## CaCoNi3O8 [R-3m]
HSE06 results
calculated band gap: 0.0 eV

## MgPb3S3Se [Pmmm]
HSE03 results
calculated band gap: 0.2 eV

## LaYScAlO6 [No. 146], +1.6% biaxial strain parallel to (0001), zero out-of-plane strain
HSE06 results
calculated band gap: 6.0 eV

## SnSe2 [P21/c]
evGW0@PBEsol results
calculated band gap: 2.6 eV
experiment: SnSe2 (P-3m1): band gap = 1.02 eV